compound & system & functional & remark & core-level O 1s binding energy (from the vacuum level of the adsorbate-free surface, calibrated to one measured line) [eV] & core-level O 1s binding-energy shift (relative to the substrate's own line) [eV] & initial-state part of the O 1s shift (relative to the substrate's own line) [eV] & final-state (screening) part of the O 1s shift (relative to the substrate's own line) [eV] \\
\hline
α-cristobalite SiO2(101) with 4.9 single silanols per nm² & surface O atom (bonded to Si, and to Mo of the adsorbate; 0.3 Å below the adsorbate-free surface's top heavy atom) beside the adsorbed product of the step O-MoCl4* + iPrOH → O-MoCl3(OiPr)* + HCl (earlier: MoCl5 binds at O-H and loses Cl as HCl), coverage 0.61 per nm² & r2SCAN ΔSCF on r2SCAN+rVV10 geometries & its lab check passed, but had no case like this; the product may have lower forms & 537.27 & -0.70 & 0.57 & -1.27 \\